r²SCAN+rVV10 with HSE06 band edges gives RuB2 (001) (Pmmn) on top of CaZn2As2 (10-11) (P-3m1), fit 3 (remark: this method failed a lab check: a barrier's change between two metals on one substrate) a Schottky barrier to the conduction band of 1.08 eV and a Schottky barrier to the valence band of 0.134 eV.
r²SCAN+rVV10 with HSE06 band edges gives TiAl3 (001) (I4/mmm) on top of SnO (001) (P4/nmm) (remark: this method failed a lab check: a barrier's change between two metals on one substrate) a Schottky barrier to the conduction band of -0.0369 eV and a Schottky barrier to the valence band of 0.279 eV.
r²SCAN+rVV10 with HSE06 band edges gives Ta2GaC (0001) (P6_3/mmc) on top of CdS (0001)A (P6_3mc) (remark: this method failed a lab check: a barrier's change between two metals on one substrate) a Schottky barrier to the conduction band of -0.170 eV and a Schottky barrier to the valence band of 2.36 eV.
r²SCAN+rVV10 with HSE06 band edges gives YPt3 (111) (Pm-3m) on top of SrMg2As2 (0001) (P-3m1) (remark: this method failed a lab check: a barrier's change between two metals on one substrate) a Schottky barrier to the conduction band of 1.14 eV and a Schottky barrier to the valence band of 0.713 eV.
r²SCAN+rVV10 with HSE06 band edges gives Pt2Si (112) (I4/mmm) on top of AlF3 (10-14) (R-3c), fit 3 (remark: this method failed a lab check: a barrier's change between two metals on one substrate) a Schottky barrier to the conduction band of 4.12 eV and a Schottky barrier to the valence band of 6.63 eV.
r²SCAN+rVV10 with HSE06 band edges predicts that AuZn (100) (Pm-3m) on top of Ba2HfS4 (001) (I4/mmm) (remark: this method failed a lab check: a barrier's change between two metals on one substrate) has a Schottky barrier to the conduction band of -0.365 eV and a Schottky barrier to the valence band of 1.99 eV.
r²SCAN+rVV10 with HSE06 band edges gives Ti (10-10) (P6_3/mmc) on top of BaS (100) (Fm-3m) (remark: this method failed a lab check: a barrier's change between two metals on one substrate) a Schottky barrier to the conduction band of 0.259 eV and a Schottky barrier to the valence band of 2.81 eV.
r²SCAN+rVV10 with HSE06 band edges predicts that Cu (111) (Fm-3m) on top of Si (111) (Fd-3m) (remark: this method failed a lab check: a barrier's change between two metals on one substrate) has a Schottky barrier to the conduction band of 0.724 eV and a Schottky barrier to the valence band of 0.392 eV. Measurements on Cu on Si find a Schottky barrier for electrons of 0.6 eV (n-type) and a Schottky barrier for holes of 0.46 eV ((111) face, p-type, substrate heated during deposition, I-V).
r²SCAN+rVV10 with HSE06 band edges predicts that Y2C (0001) (R-3m) on top of ZrO2 (111) (Fm-3m) (remark: this method failed a lab check: a barrier's change between two metals on one substrate) has a Schottky barrier to the conduction band of 0.364 eV and a Schottky barrier to the valence band of 4.63 eV.
r²SCAN+rVV10 with HSE06 band edges gives TiN (100) (Fm-3m) on top of SrN2O6 (100) (Pa-3) (remark: this method failed a lab check: a barrier's change between two metals on one substrate) a Schottky barrier to the conduction band of 0.695 eV and a Schottky barrier to the valence band of 5.09 eV.
r²SCAN+rVV10 with HSE06 band edges gives MnPt (110) (P4/mmm) on top of LaNbO4 (010) (C2/c) (remark: this method failed a lab check: a barrier's change between two metals on one substrate) a Schottky barrier to the conduction band of 0.986 eV and a Schottky barrier to the valence band of 4.28 eV.
r²SCAN+rVV10 with HSE06 band edges gives the Ni (111)–InTaO4 (010) (wolframite structure) interface a Schottky barrier to the conduction band of 1.88 eV.
r²SCAN+rVV10 with HSE06 band edges gives the Pb (001)–HfO2 (100) (polar orthorhombic hafnia structure) interface a Schottky barrier to the conduction band of 1.48 eV.
r²SCAN+rVV10 with HSE06 band edges predicts that Zr (10-10) (P6_3/mmc) on top of Bi12GeO20 (100) (I23) (remark: this method failed a lab check: a barrier's change between two metals on one substrate) has a Schottky barrier to the conduction band of 0.732 eV and a Schottky barrier to the valence band of 2.64 eV.
r²SCAN+rVV10 with HSE06 band edges gives the monolayer ZrS3/HfN (100) interface (remark: the sheet didn't stay whole; this method failed a lab check: a barrier's change between two contacts, against spectra) a Schottky barrier to the conduction band of 0.0743 eV and a Schottky barrier to the valence band of 1.95 eV.
r²SCAN+rVV10 with HSE06 band edges predicts that PtTe2 (0001) (P-3m1) on top of Ag2BaSnS4 (010) (I222) (remark: this method failed a lab check: a barrier's change between two metals on one substrate) has a Schottky barrier to the conduction band of 0.547 eV and a Schottky barrier to the valence band of 0.773 eV.